Simulation summary

Calculations on an O atom (bonded to 1 In and 2 Ga; 2.83 Å from the defect) at interstitial H (charge -1; as H on metal; nearest metals Zn at 1.5 Å, Ga at 2.5 Å, Ga at 2.7 Å, In at 2.9 Å and Ga at 3.0 Å) in amorphous InGaZnO4 quenched at 3 K/ps with LAK on r²SCAN geometries (remark: such values missed their lab check; a learned potential made the glass; usually not the lowest form at this charge; includes a lasting rearrangement of the glass) yield a ¹⁷O quadrupolar coupling constant C_Q of 5.88 MHz.